Compound	Symmetry	System	Theory	Computed largest energy gap near the Fermi level [eV]	Computed highest occupied to lowest unoccupied eigenvalue gap [eV]
zirconium nitride chloride	-	O-on-N substitution (ON) in a sheet, substitution level 1/8	HSE06 hybrid DFT	3.073	0.000
Ba₅P₄	Cmce	K-on-Ba substitution (KBa) (14-fold site), substitution level 1/20	HSE06 hybrid DFT	1.583	0.000